Compound, System, Functional, Remark, Transition level above valence band of Ge (+1/-1) [eV], Transition level below conduction band of Ge (+1/-1) [eV], Transition level above valence band of amorphous Al2O3 (+1/-1) [eV], Transition level below conduction band of amorphous Al2O3 (+1/-1) [eV]
near-interface H interstitial in Al2O3/Ge(001), "4.6 Å into the amorphous Al2O3 from interface 1, the upper (001) face of Ge against Al2O3, bonded to 1 O at charge +1, bonded to 2 Al at charge -1", HSE06, one site in one model; one charge is only metastable; includes a wider rearrangement of the stack; this method missed its lab check, 2.00, -1.34, 4.27, 1.17